crystal & case & functional & remark & result \\
\hline
amorphous SiO$_{2}$ surface carrying 4.1 × 10¹⁴ OH/cm² & band of the Si-O stretch of OH bonded to Si (mixed with the bend of OH bonded to Si; motion of the slab's own bonds; the highest in wavenumber of 3 such; one mode per cell) at the reacting site after the step (O)2Hf(NEtMe)2* + H2O → (O)2Hf(NEtMe)(OH)* + HNEtMe (earlier: Hf(NEtMe)4 binds at O-H and loses NEtMe as HNEtMe, then the grafted group loses NEtMe as HNEtMe to another O-H), 1.5 nm² per periodic cell & GGA-PBEsol & not checked against measurements; one small patch, and a learned potential made the glass; the product may have lower forms; rough, from few k-points & IR intensity per cell summed over both in-plane directions 1.4 km/mol \\
silicon (100)-(2×1) surface with one NH$_{2}$ group and one hydrogen atom per dimer and the groups lined up on one side of the row & band of the Si-N stretch of NH2 bonded to Si (4 modes per cell) at the reacting site before the step N-H* + MoO2Cl2 → N-MoO2Cl* + HCl, 1.2 nm² per periodic cell & r²SCAN+rVV10 & not checked against measurements & IR band intensity per simulation cell (electric field along the surface normal) 46 km/mol \\
germanium (100)-(2×1) surface with one OH group and one hydrogen atom per dimer and the groups lined up on one side of the row & band of the skeletal bend at Mo bonded to Cl and three O (the higher in wavenumber of 2 such; one mode per cell) at the reacting site after the step O-H* + MoO2Cl2 → O-MoO2Cl* + HCl, 1.3 nm² per periodic cell & GGA-PBEsol & not checked against measurements; the product may have lower forms & IR band intensity per simulation cell (electric field along the surface normal) 1.0 km/mol \\
OH-covered monoclinic HfO$_{2}$(-111) (2.3 terminal OH nm⁻², 2.3 bridging OH nm⁻²) & band of the O-H stretch of OH bonded to two Hf (one mode per cell) at the reacting site after the step O-H* + O-MoO2Cl* → (O)2MoO2* + HCl (earlier: MoO2Cl2 binds at O-H and loses Cl as HCl), 1.3 nm² per periodic cell & rev-vdW-DF2 & not checked against measurements; other bonds also changed, which the equation doesn't show; the product may have lower forms & IR band intensity per simulation cell (electric field along the surface normal) 30 km/mol \\